InZnTi4N2 (#187); PET-MAD-S 1.6 (machine-learned potential); min. optical phonon freq. at Γ (imag. as negative): 78.30 cm-1
Mg2PbS3 (P-3m1); DFT-HSE06; effective mass of electrons: 0.39 m₀
ZrTiSeTe3 (#156), on the lattice of TiMoSeTe3; HISS+SOC; computed energy gap: 0.00 eV
Zn2BaCs2Se3S (#8); DFT-HSE06; mean Ba-site bond distance (CN = 10): 3.450 Å
AlPtF6 (#12); rVV10; bulk elastic modulus: 48 GPa
ZnCd2C3N6 (C2/m), -1% biaxial strain in the (010) plane; DFT-r2SCAN; E(ε) − E(0): 1.756 meV atom⁻¹; mean biaxial stress (tension positive): -2.304 GPa
Ca4Sr2Ba2Si3Ge (#107); r²SCAN+SOC; volume: 32.7 A^3/atom
Sr2OS (#166), on the lattice of Ba2OS; PET-OMat-S (machine-learned potential); min. optical phonon freq. at Γ (imag. as negative): -90.09 cm-1
MnFe2Pt3 (P2/m); DFT-r2SCAN (remark: not the ground state); ΔEf: -0.43 eV/atom
AlIn2N3 (#164), +2.4% biaxial strain in the (0001) plane, other dimensions held; DFT-r2SCAN; computed direct gap Eg,dir: 1.381 eV
Ba4Cd2Sb3P (Cm); PBE0-1/3; computed direct gap Eg,dir: 2.161 eV
Al2Au4TiSc (#123); DFT-HSE06; ΔEf: -0.61 eV/atom